Computed values

Compound, Symmetry, Theory, Plasma energy of the free electrons [eV]
Al2Ba, Fd-3m, "r2SCAN+rVV10, from the optical spectrum", 4.90